First-principles data

PtSnS2Se2 in P-3m1, -2% (0001) biaxial strain by HISS => computed Eg (direct) 2.453 eV
SnAl2BaO6 in P-3m1 by optB88-vdW => mh* (harmonic average over directions) 2.634 m₀
AuBa2O2F in R-3m by PBEsol => V/N 22 Å³ per atom
MgSiAs2 (magnesium silicon arsenide) in Pna2_1 by rMS-RPBEl => formation energy per atom -0.3 eV atom⁻¹
L10 FeNi, +0.5% (110) biaxial strain by SevenNet-l3i5 (machine-learned potential) => E_strain 0.266 meV per atom, average of the two in-plane principal stresses (tension taken as positive) 0.741 GPa
CuAu-I ordered In0.5Ga0.5As in P-4m2 by PET-OMAD-S (machine-learned potential) => relative energy E_rel (reference: P3m1 structure) -11.89 meV per atom
TiHg2Se2S2 in Fmm2 by r2SCAN => density ρ 5.806 g/cm^3, mean NN distance 2.398 Å, unit cell dimension a 8.230 Å, cell parameter along the b axis 8.542 Å, c-axis lattice parameter 10.92 Å, mean bond length between the Hg site and its 4 nearest neighbours 2.617 Å
Ca2RhNiZn in Imm2 by v2-sregTM => average DOS within approximately ±0.2 eV of the Fermi level 0.457 states/eV per atom